Calculated properties

| compound | space group | method | computed onset energy in excess of the band gap Eg [eV] | direct absorption onset at α = 10 μm⁻¹ [eV] | absorption coefficient at 589 nm from direct transitions [per μm] | ideal solar cell efficiency η (thickness L = 0.5 μm, direct absorption) [%] |
|---|---|---|---|---|---|---|
| NiEu2RaO5 | Immm, no. 71 | r2SCAN+U shifted to the HSE06 gap | 0.07 | 2.65 | 0.00 | 10.5 |
| AlGaBaTe4 | P4/nbm, no. 125 | r2SCAN+rVV10 shifted to the HSE06 gap | 0.77 | 2.83 | 0.42 | 14.1 |
| La2PdScO6 | C2/m | r2SCAN shifted to the HSE06 gap | 0.15 | 2.60 | 0.00 | 9.2 |
| Be2GeSiP4 | I-4, no. 82 | r2SCAN shifted to the HSE06 gap | 1.01 | 3.55 | 0.10 | 7.6 |
| NpNiYO6 | P-31c, no. 163 | r2SCAN+U shifted to the HSE06 gap | 0.05 | 3.42 | 0.00 | 6.6 |
| NiTaCs2S4 | Fddd, no. 70 | r2SCAN+rVV10 shifted to the HSE06 gap | 0.00 | 4.25 | 0.00 | 9.2 |
| MoPO4F | C2/m, no. 12 | r2SCAN+U shifted to the HSE06 gap | 0.21 | 3.64 | 0.00 | 12.5 |
| Na3Ce2NpN6 | C2/m | r2SCAN shifted to the HSE06 gap | 0.34 | 3.05 | 0.00 | 7.7 |